{"formula": "amorphous 3:1:1 indium-gallium-zinc oxide", "case": "O atom (bonded to 4 In at 2.15 to 2.55 Å), quenched, defect-free, sample ID 1", "xc": "LAK on r2SCAN geometries", "remark": "such values missed their lab check; a learned potential made the glass", "quadrupole coupling C_Q of ¹⁷O [MHz]": 2.25}
{"formula": "amorphous InGaZnO4", "case": "O atom (bonded to 2 In and 1 Zn; 3.83 Å from the defect) at interstitial H (charge -1; as a hydroxyl; nearest metals Zn at 2.6 Å, Zn at 2.7 Å, In at 2.7 Å, Ga at 3.1 Å and Ga at 3.3 Å)", "xc": "r2SCAN", "remark": "such values missed their lab check; a learned potential made the glass; metals trap two of the electrons, and in HSE06 such forms are almost never as stable as charge +1; includes a lasting rearrangement of the glass", "quadrupole coupling C_Q of ¹⁷O [MHz]": 5.70, "field-gradient asymmetry η": 0.22}